Calculated properties

crystal; symmetry; system; theory; calculated electronic band gap [eV]; measured
monoclinic hafnium molybdate; C2/c, monoclinic; (001) biaxial strain, ε = +2%; DFT-LDA; 2.87; -
Ga2AlP3; I-4m2; +0.75% biaxial strain in the (001) plane; DFT (PBEsol); 1.41; -
Cu4Ni; I4/m, tetragonal; (001) biaxial strain, ε = +2.4%; hybrid DFT (HSE06); 0.00; unstrained Cu0.8Ni0.2 (alloy): band gap = 0 eV (metallic, no gap)
SrBa3; Pm-3m, cubic; -; DFT (PBEsol); 0.00; -
Ga4PAs2Sb; Pmm2, orthorhombic; -; DFT (r2SCAN); 0.62; -
Ga2Na2O2SSe; Pm, monoclinic; (001) biaxial strain, ε = +2%; hybrid DFT (HSE06); 3.52; -
Li2BiSbSe4; P2/m; on the lattice of Li2BiSbS4; HISS+SOC; 0.68; -
InLu5; P4/mmm, tetragonal; in the Y5In lattice; DFT (PBEsol); 0.00; -